Computed values

## C (carbon) [Fd3̄m, no. 227], point defect W_C, charge +1, 1 unpaired electron
HSE06 results
remark: rough, as its electronic state depends on the k-points; the force constants are rough
W–C stretching force constant for the 4 nearest C neighbors: 38.4 eV/Å²